* (0001)-oriented AlTaN2 surface (P6_3/mmc): r2SCAN surface formation energy 3.10 J/m^2
* MnV2O7 (C2/m): r2SCAN+U calculated energy gap 1.24 eV
* MgSnCl6 (P312): r2SCAN+rVV10 total magnetic moment per atom 0.00 Bohr magnetons per atom
* (1 1 0)-oriented BaSrAuGa surface (F-43m): r2SCAN+rVV10 surface formation energy 0.63 J/m^2
* 20 µm thick 3C-C layer with a doping concentration of 6 × 10¹⁵ cm⁻³: VASP (PBE) (remark: an upper limit) decimal logarithm of the current density due to tunnelling at breakdown -20 A/cm²
* CaMgSiS4 (Pnma): r2SCAN ρ 2.32 g/cc, energy relative to the most stable decomposition products -5 meV atom⁻¹, cohesive energy per atom 4.45 eV/atom
* TaFeP (Pnma): r2SCAN ρ 11.92 g/cc, energy relative to the most stable decomposition products -47 meV atom⁻¹, cohesive energy per atom 6.07 eV/atom, total DOS at the Fermi energy 0.23 per eV per atom
* TiTa2B6 (P6/mmm): r2SCAN cell volume per atom 8.9 Å³/atom
* 1H-CaAlSi: r2SCAN ρ 2.37 g/cc, energy relative to the most stable decomposition products -3 meV atom⁻¹, cohesive energy per atom 3.90 eV/atom, total DOS at the Fermi energy 0.32 per eV per atom
* TlBiCl6 (R3): optB86b-vdW total magnetic moment per atom 0.00 Bohr magnetons per atom
* C49 ZrSi2: r2SCAN ρ 4.87 g/cc, energy relative to the most stable decomposition products -2 meV atom⁻¹, cohesive energy per atom 5.66 eV/atom, total DOS at the Fermi energy 0.22 per eV per atom; vs measured: density 4.88 g/cm³ (orthorhombic, theoretical density)
* (1 0 1)-oriented LiGaSi2N4 surface (Pm): r2SCAN (remark: may be polar) surface formation energy 2.08 J/m^2